4H-SiC (space group P63mc), Cu on Si's site, 4H polytype, charge 0, spin 3/2, on the hexagonal site of Si, about C3v symmetry, nucleus: C with 4 Si at 1.88 to 1.90 Å, 4.77 Å from the atom with the most spin, mean of 3 alike | HSE06 | isotropic ¹³C hyperfine coupling constant 3.38 MHz | axial component b of the carbon-13 hyperfine tensor (A∥ = a + 2b) 1.09 MHz | Voronoi spin population of the atom 0.028 electrons | local s-channel spin population (PAW-sphere projection) 0.002 electrons | spin-up minus spin-down p occupation in the atom's PAW sphere 0.016 electrons
diamond (C), hydrogen-vacancy pair (H_i–V_C), charge 0, spin 3/2, about C3v symmetry, nucleus: C with 4 C at 1.54 Å, 2.52 Å from the atom with the most spin, mean of 3 alike, the higher in isotropic coupling's size of 2 such | DD-PBE0 on HSE06 geometries (remark: a state with opposed spins is lower; not HSE06's ground state) | isotropic ¹³C hyperfine coupling constant 3.96 MHz | axial component b of the carbon-13 hyperfine tensor (A∥ = a + 2b) -0.43 MHz | Voronoi spin population of the atom 0.014 electrons
wurtzite AlN (space group P63mc), hydrogen-carbon pair (H_i–C_N), charge -1, spin 1/2, about Cs symmetry, nucleus: C with 1 H at 1.76 Å and 4 Al at 1.91 to 1.96 Å, part of the defect, 1.76 Å from the atom with the most spin | r²SCAN on HSE06 geometries (remark: this charge is never the stable one; in a test radical the isotropic part was over 25% off the all-electron value) | isotropic ¹³C hyperfine coupling constant 123 MHz | axial component b of the carbon-13 hyperfine tensor (A∥ = a + 2b) 23.7 MHz
β-Si3N4 (space group P63/m), C on Si's site, charge -1, spin 1/2, about C1 symmetry, nucleus: C with 3 N at 1.44 to 1.46 Å, part of the defect and with the most spin | HSE06 (remark: this charge is never the stable one) | isotropic ¹³C hyperfine coupling constant 187 MHz | axial component b of the carbon-13 hyperfine tensor (A∥ = a + 2b) 77.6 MHz | Voronoi spin population of the atom 0.641 electrons | local s-channel spin population (PAW-sphere projection) 0.040 electrons | spin-up minus spin-down p occupation in the atom's PAW sphere 0.405 electrons
beta-Ga2O3 (space group C2/m), interstitial carbon atom, charge +3, spin 1/2, about Cs symmetry, nucleus: C with 3 O at 1.35 to 1.37 Å, part of the defect and with the most spin | HSE06 (remark: this charge is never the stable one) | isotropic ¹³C hyperfine coupling constant 335 MHz | axial component b of the carbon-13 hyperfine tensor (A∥ = a + 2b) 64.5 MHz | Voronoi spin population of the atom 0.578 electrons | local s-channel spin population (PAW-sphere projection) 0.054 electrons | spin-up minus spin-down p occupation in the atom's PAW sphere 0.316 electrons
monoclinic HfO2, carbon on the oxygen site, charge -1, spin 1/2, on the O site with 4 Hf at a mean 2.20 Å, about C1 symmetry, nucleus: C with 4 Hf at 2.15 to 2.27 Å, part of the defect and with the most spin | r²SCAN on HSE06 geometries (remark: this charge is never the stable one; in a test radical the isotropic part was over 25% off the all-electron value) | isotropic ¹³C hyperfine coupling constant 72.3 MHz | axial component b of the carbon-13 hyperfine tensor (A∥ = a + 2b) 59.7 MHz
B1 N1 (space group F-43m), carbon on the boron site, charge 0, spin 1/2, about C3v symmetry, nucleus: C with 3 N at 1.46 Å, part of the defect and with the most spin | r²SCAN on HSE06 geometries (remark: this charge is never the stable one; in a test radical the isotropic part was over 25% off the all-electron value) | isotropic ¹³C hyperfine coupling constant 235 MHz | axial component b of the carbon-13 hyperfine tensor (A∥ = a + 2b) 73.8 MHz
monoclinic ZrO2 (space group P21/c), C on O's site next to interstitial H, charge 0, spin 1/2, on the O site with 3 Zr at a mean 2.09 Å, about C1 symmetry, nucleus: C with 1 H at 1.10 Å and 3 Zr at 2.20 to 2.33 Å, part of the defect and with the most spin | r²SCAN on HSE06 geometries (remark: this charge is never the stable one; in a test radical the isotropic part was over 25% off the all-electron value) | isotropic ¹³C hyperfine coupling constant 107 MHz | axial component b of the carbon-13 hyperfine tensor (A∥ = a + 2b) 64.3 MHz